Task: estimate the r2SCAN+rVV10 result for NiRe2O8 [P-3m1] (+3% biaxial strain in the (0001) plane, other dimensions held).
Answer: highest spin magnetic moment among all atomic sites 1.730 μ_B, strain energy 11.24 meV per atom and ⟨σ_∥⟩ (tension positive) 3.721 GPa